DFT results

With DFT-PBEsol, we obtain for a perovskite BaTiO$_3$/CaTiO$_3$ (110) superlattice (1 and 1 cation planes in turn, stress-free, space group Amm2, pseudocubic axes a ≤ b) (remark: the same calculation in PBEsol on the r2SCAN+rVV10 structure missed its lab check; functionals give different forms of the perovskite cell) an electronic dielectric constant along a of 5.68, an electronic dielectric constant ε$_∞$ along b of 4.92 and a high-frequency relative permittivity parallel to the c axis of 5.70.

Calculations on perovskite-type BaZrO$_3$ in which indium replaces 1 of the zirconium atoms and fluorine replaces 1 of the oxygen atoms in 8 formula units (lowest in energy of the configurations tested, no applied stress, space group Pm, referred to pseudocubic axes a ≤ b ≤ c) with DFT (LDA) (remark: the same calculation in PBEsol on the r2SCAN+rVV10 structure missed its lab check) yield an electronic dielectric constant along a of 4.77, an electronic dielectric constant ε$_∞$ along b of 4.70 and a high-frequency relative permittivity parallel to the c axis of 4.84.

With DFT-PBEsol, we obtain for RP-structured Sr$_4$Hf$_3$O$_{10}$ ((001) film coherently strained by +2% in plane, P21/c, undistorted RP cell frame with a ≤ b) (remark: the same calculation in PBEsol on the r2SCAN+rVV10 structure missed its lab check; the Ruddlesden-Popper cell can't hold tilts that may lower it) an electronic dielectric constant along a of 4.27, an electronic dielectric constant ε$_∞$ along b of 4.27 and a high-frequency relative permittivity parallel to the c axis of 4.23.

Calculations on anatase-phase TiO$_2$ in which 1 Ga and 1 Sb replace Ti atoms in a cell of 16 formula units (zero-stress geometry in Pm, lowest-energy atomic arrangement found, directions of the perfect anatase cell, taking a ≤ b) with DFT (LDA) (remark: the same calculation in PBEsol on the r2SCAN+rVV10 structure missed its lab check) yield an electronic dielectric constant along a of 6.42, an electronic dielectric constant ε$_∞$ along b of 6.36 and a high-frequency relative permittivity parallel to the c axis of 5.95.

Calculations on a rocksalt-structured MgO/ZnO superlattice with (110) interfaces (3 and 1 cation planes in turn, stress-free, space group Pmmm, pseudocubic axes a ≤ b) with DFT (LDA) (remark: the same calculation in PBEsol on the r2SCAN+rVV10 structure missed its lab check) yield an electronic dielectric constant along a of 3.51, an electronic dielectric constant ε$_∞$ along b of 3.51 and a high-frequency relative permittivity parallel to the c axis of 3.60.

Calculations on perovskite SrHfO$_3$ with 2 Bi substituting for Sr and 1 Sr vacancy per 8 formula units (lowest in energy of the configurations tested, no applied stress, space group Pm, referred to pseudocubic axes a ≤ b ≤ c) with DFT-PBEsol (remark: the same calculation in PBEsol on the r2SCAN+rVV10 structure missed its lab check) yield an electronic dielectric constant along a of 4.91, an electronic dielectric constant ε$_∞$ along b of 4.64 and a high-frequency relative permittivity parallel to the c axis of 4.80.

With DFT-PBEsol, we obtain for Zr-site co-substituted BaZrO$_3$ perovskite (1 Mg + 2 Nb, 8-f.u. cell) (lowest-energy config. found, stress = 0, SG P4/m, pseudocubic a ≤ b ≤ c) (remark: the same calculation in PBEsol on the r2SCAN+rVV10 structure missed its lab check) an electronic dielectric constant along a of 5.00, an electronic dielectric constant ε$_∞$ along b of 5.00 and a high-frequency relative permittivity parallel to the c axis of 5.03.

Calculations on perovskite-type SrTiO$_3$ in which bismuth replaces 4 of the strontium atoms and scandium replaces 4 of the titanium atoms in 8 formula units (Cc structure, single quasi-random supercell, no applied stress, pseudo-cubic axes a, b, c from shortest to longest) with PBEsol on r2SCAN+rVV10 geometries (remark: this method missed its lab check) yield an electronic dielectric constant along a of 5.83, an electronic dielectric constant ε$_∞$ along b of 5.68 and a high-frequency relative permittivity parallel to the c axis of 5.68.

With PBEsol on r2SCAN+rVV10 geometries, we obtain for RP-structured Ba$_4$Ti$_3$O$_{10}$ ((001) film at 0% in-plane biaxial strain, SG Fmm2, lattice vectors along the undistorted RP cell, a ≤ b) (remark: this method missed its lab check) an electronic dielectric constant along a of 5.58, an electronic dielectric constant ε$_∞$ along b of 5.58 and a high-frequency relative permittivity parallel to the c axis of 5.63.

With PBEsol on r2SCAN+rVV10 geometries, we obtain for perovskite SrZrO3 with 1 Bi for Sr and 1 Na for Sr in 8 formula units (lowest arrangement found, stress-free, space group P1, pseudocubic axes a ≤ b ≤ c) (remark: this method missed its lab check; functionals give different space groups) an electronic dielectric constant along a of 4.88, an electronic dielectric constant ε$_∞$ along b of 4.82 and a high-frequency relative permittivity parallel to the c axis of 4.79.

Calculations on perovskite-type SrZrO$_3$ in which indium replaces 1 of the zirconium atoms and fluorine replaces 1 of the oxygen atoms in 8 formula units (lowest-energy configuration found, zero stress, space group P1, pseudocubic axes with a ≤ b ≤ c) with PBEsol on r2SCAN+rVV10 geometries (remark: this method missed its lab check) yield an electronic dielectric constant along a of 4.55, an electronic dielectric constant ε$_∞$ along b of 4.55 and a high-frequency relative permittivity parallel to the c axis of 4.44.

With PBEsol on r2SCAN+rVV10 geometries, we obtain for perovskite-type BaTiO$_3$ in which zinc replaces 1 of the titanium atoms and lanthanum replaces 2 of the barium atoms in 8 formula units (lowest-energy config. found, stress = 0, SG Cm, pseudocubic a ≤ b ≤ c) (remark: this method missed its lab check) an electronic dielectric constant along a of 6.10, an electronic dielectric constant ε$_∞$ along b of 5.88 and a high-frequency relative permittivity parallel to the c axis of 5.88.

Calculations on perovskite-type BaTiO$_3$ in which yttrium replaces 2 of the barium atoms and aluminum replaces 2 of the titanium atoms in 8 formula units (stress-free SQS, one configuration, sp. gr. Cm, pseudocubic c ≥ b ≥ a) with PBEsol on r2SCAN+rVV10 geometries (remark: this method missed its lab check) yield an electronic dielectric constant along a of 5.79, an electronic dielectric constant ε$_∞$ along b of 5.79 and a high-frequency relative permittivity parallel to the c axis of 5.53.

With PBEsol on r2SCAN+rVV10 geometries, we obtain for a perovskite CaTiO$_3$/CaZrO$_3$ (110) superlattice (1/1 cation-layer repeat, stress σ = 0, SG P21/c, axes a$_{pc}$ ≤ b$_{pc}$) (remark: this method missed its lab check) an electronic dielectric constant along a of 5.21, an electronic dielectric constant ε$_∞$ along b of 5.16 and a high-frequency relative permittivity parallel to the c axis of 4.86.

Calculations on a perovskite BaTiO$_3$/BaZrO$_3$ (001) superlattice (1 and 1 cation planes in turn, stress-free, space group Amm2, pseudocubic axes a ≤ b) with PBEsol on r2SCAN+rVV10 geometries (remark: this method missed its lab check) yield an electronic dielectric constant along a of 5.11, an electronic dielectric constant ε$_∞$ along b of 5.11 and a high-frequency relative permittivity parallel to the c axis of 5.37.

Calculations on a rutile cell of 16 TiO$_2$ formula units in which 1 La and 1 Sb occupy Ti sites (lowest in energy of the arrangements tried, relaxed to σ$_{ij}$ = 0, P1 space group, indexed on the ideal rutile cell with a ≤ b) with PBEsol on r2SCAN+rVV10 geometries (remark: this method missed its lab check; the rutile cell is partly reconstructed; the rutile cell can't hold a distortion that may lower it) yield an electronic dielectric constant along a of 6.64, an electronic dielectric constant ε$_∞$ along b of 6.68 and a high-frequency relative permittivity parallel to the c axis of 7.67.

Calculations on perovskite-type BaTiO$_3$ in which sodium replaces 4 of the barium atoms and niobium replaces 4 of the titanium atoms in 8 formula units (Cc structure, single quasi-random supercell, no applied stress, pseudo-cubic axes a, b, c from shortest to longest) with DFT (LDA) (remark: the same calculation in PBEsol on the r2SCAN+rVV10 structure missed its lab check) yield an electronic dielectric constant along a of 5.96, an electronic dielectric constant ε$_∞$ along b of 5.77 and a high-frequency relative permittivity parallel to the c axis of 5.77.

With DFT-PBEsol, we obtain for Pb-substituted perovskite SrTiO$_3$ (4 Pb on Sr sites per 8 formula units) (one quasi-random supercell, stress: none, space group: P42mc, pseudocubic axes: a ≤ b ≤ c) (remark: the same calculation in PBEsol on the r2SCAN+rVV10 structure missed its lab check) an electronic dielectric constant along a of 6.76, an electronic dielectric constant ε$_∞$ along b of 6.76 and a high-frequency relative permittivity parallel to the c axis of 6.27.

With DFT-PBEsol, we obtain for perovskite SrZrO3 with 2 La for Sr and 1 Sr vacancy in 8 formula units (lowest arrangement found, stress-free, space group Pm, pseudocubic axes a ≤ b ≤ c) (remark: the same calculation in PBEsol on the r2SCAN+rVV10 structure missed its lab check) an electronic dielectric constant along a of 4.72, an electronic dielectric constant ε$_∞$ along b of 4.71 and a high-frequency relative permittivity parallel to the c axis of 4.74.

With PBEsol on r2SCAN+rVV10 geometries, we obtain for Zr-site co-substituted BaZrO$_3$ perovskite (1 Sc + 1 Nb, 8-f.u. cell) (lowest-energy config. found, stress = 0, SG C2/m, pseudocubic a ≤ b ≤ c) (remark: this method missed its lab check; its symmetry isn't settled) an electronic dielectric constant along a of 5.03, an electronic dielectric constant ε$_∞$ along b of 5.03 and a high-frequency relative permittivity parallel to the c axis of 5.01.

With DFT-PBEsol, we obtain for a rutile cell of 16 TiO$_2$ formula units in which 3 P and 1 Li occupy Ti sites (lowest in energy of the arrangements tried, relaxed to σ$_{ij}$ = 0, P1 space group, indexed on the ideal rutile cell with a ≤ b) (remark: the same calculation in PBEsol on the r2SCAN+rVV10 structure missed its lab check; the rutile cell can't hold a distortion that may lower it) an electronic dielectric constant along a of 5.24, an electronic dielectric constant ε$_∞$ along b of 5.28 and a high-frequency relative permittivity parallel to the c axis of 6.39.

With DFT-PBEsol, we obtain for perovskite BaTiO$_3$ with 2 K for Ba and 2 Ta for Ti per 8 formula units (stress-free SQS, one configuration, sp. gr. Cm, pseudocubic c ≥ b ≥ a) (remark: the same calculation in PBEsol on the r2SCAN+rVV10 structure missed its lab check) an electronic dielectric constant along a of 5.80, an electronic dielectric constant ε$_∞$ along b of 5.80 and a high-frequency relative permittivity parallel to the c axis of 5.56.

With DFT (LDA), we obtain for rutile TiO2 with 2 La for Ti and 1 W for Ti in 16 formula units (lowest arrangement found, stress-free, space group P1, the ideal rutile cell's axes a ≤ b) (remark: the same calculation in PBEsol on the r2SCAN+rVV10 structure missed its lab check; the rutile cell is partly reconstructed; the rutile cell can't hold a distortion that may lower it) an electronic dielectric constant along a of 6.22, an electronic dielectric constant ε$_∞$ along b of 6.20 and a high-frequency relative permittivity parallel to the c axis of 6.88.

With DFT-PBEsol, we obtain for perovskite SrZrO$_3$ with 2 Sc substituting for Zr and 1 O vacancy per 8 formula units (lowest in energy of the configurations tested, no applied stress, space group Pm, referred to pseudocubic axes a ≤ b ≤ c) (remark: the same calculation in PBEsol on the r2SCAN+rVV10 structure missed its lab check) an electronic dielectric constant along a of 4.52, an electronic dielectric constant ε$_∞$ along b of 4.55 and a high-frequency relative permittivity parallel to the c axis of 4.56.